Calculated properties

| Crystal | Symmetry | Functional | Theoretical minimum direct band gap [eV] |
|---|---|---|---|
| Mg2Ni3O8 | C2/m | HSE06 | 2.708 |